| Compound | Space group | System | Theory | Remark | Result | measured |
|---|---|---|---|---|---|---|
| Na₂PdH₄ (sodium palladium hydride) | P4/mmm, tetragonal | - | r2SCAN+rVV10 | - | magnetic moment 0.00 μB/atom | - |
| platinum disulfide (PtS₂) | R3̄m, rhombohedral | (0001) surface plane | r2SCAN+rVV10 | - | ionization potential 6.23 eV | - |
| Zn₃P₂O₈ | C2/c, monoclinic | temperature: 300 | Boltzmann equation in PET-MAD, on a structure that the potential relaxed and DFT didn't | - | share of the lattice thermal conductivity that is tunnelling between modes at 300 K by the Boltzmann equation in a learned potential 16.43 %; share of the heat-carrying phonons' scattering that is by four-phonon collisions at 300 K by the Boltzmann equation in a learned potential 25.3 %; free path beyond which half of the heat is carried at 300 K by the Boltzmann equation in a learned potential 14.0 nm; lattice thermal conductivity along a at 300 K by the Boltzmann equation in a learned potential 1.97 W/(m K); lattice thermal conductivity along b at 300 K by the Boltzmann equation in a learned potential 2.19 W/(m K); lattice thermal conductivity along c at 300 K by the Boltzmann equation in a learned potential 1.71 W/(m K) | - |
| RaPo | Fm3̄m, cubic | - | r²SCAN | - | magnetic moment 0.00 μB/atom | - |
| (111) Ba₆Sn₂NH surface | Fm3̄m, cubic | - | r²SCAN | - | ionization potential 2.46 eV | - |
| lead tungstate (PbWO₄) | I4₁/amd, tetragonal | temperature: 300, mass of: Pb, mass: 87.6 | Boltzmann equation in r2SCAN, with Pb's mass set to 87.6 | - | mean width of the phonons, as a share of their frequency, at 300 K by the Boltzmann equation in r2SCAN, with one element's mass changed 14.97 % | - |
| zincblende gallium nitride | - | temperature: 300, grain: 2 | Boltzmann equation in r2SCAN | - | mean lattice thermal conductivity at 300 K by the Boltzmann equation in r2SCAN 223.79 W/(m K); lattice thermal conductivity in its worst direction at 300 K by the Boltzmann equation in r2SCAN 223.79 W/(m K); ratio of the best direction's lattice thermal conductivity to the worst's at 300 K by the Boltzmann equation in r2SCAN 1.00; mean width of the phonons, as a share of their frequency, at 300 K by the Boltzmann equation in r2SCAN 0.16 %; share of the lattice thermal conductivity that is tunnelling between modes at 300 K by the Boltzmann equation in r2SCAN 0.55 %; mean lattice thermal conductivity in grains of 2 nm at 300 K by the Boltzmann equation in r2SCAN 3.28 W/(m K) | GaN (P63mc): thermal conductivity = 2 W/(cm K) (300 K) |
| MgTi₂N₃ (magnesium titanium nitride) | Fddd, orthorhombic | - | r²SCAN | - | shear modulus 193 GPa; Young's modulus 459 GPa | - |
| ZnSiCO | R3m | - | HSE06 with spin-orbit coupling where it matters, at 300 K | - | density-of-states mass of the electrons in HSE06 0.33 mₑ | - |
| SrGe4O9 | P321 | (10-11) surface | r²SCAN | may be polar | surface energy 1.19 J/m2 | - |
| Sc₂Ge₅Te₉ | P31m, trigonal | - | r2SCAN+rVV10 | - | bulk modulus 27 GPa | - |
| Li₂MgB₄ (lithium magnesium boride) | R3̄m, rhombohedral | - | r²SCAN | - | formation energy -0.17 eV/atom | - |
| Ag₂MgF₈ (silver magnesium fluoride) | P4/mcc, tetragonal | - | r²SCAN | - | formation energy -1.87 eV/atom | - |
| CoNi3H8 | Pm-3m | - | GGA-PBEsol | - | shear modulus 40 GPa; Young's modulus 113 GPa | - |
| Lu₂CuFeO₆ (lutetium copper iron oxide) | P2₁/c, monoclinic | - | r2SCAN+U | - | formation energy -2.54 eV/atom | - |
| intermetallic HfPt₂ | Fm3̄m, cubic | - | r²SCAN | - | magnetic moment 0.00 μB/atom | - |